DFT results

At the r2SCAN+rVV10 level, the barium yttrium oxide Ba7YO8 [Fm-3m, No. 225] shows a V/N of 19.7 Å³/atom.